Simulation summary

compound, case, functional, remark, -1/-2 CTL referenced to the VBM of amorphous HfO2 [eV], -2/-3 CTL referenced to the VBM of amorphous HfO2 [eV]
Ta_Hf near the a-HfO2/a-SiO2 interface, "site in the amorphous HfO2 film, 0.1 Å off interface 2, CN = 7 (O)", DFT-r2SCAN, one site in one model; a metastable level in HSE06; the glass itself may hold the carrier; includes a wider rearrangement of the stack; not converged with the cell's size; the same calculation in HSE06 missed its lab check, 3.98, 3.84